According to r2SCAN, rhombohedral La2O6PtZn (space group R-3) has an elastic constant (C11) of 264 GPa, an elastic constant (C12) of 151 GPa, an elastic constant (C13) of 124 GPa, an elastic constant (C33) of 218 GPa, an elastic constant (C44) of 61.7 GPa and an elastic constant (C14) of -6.1 GPa.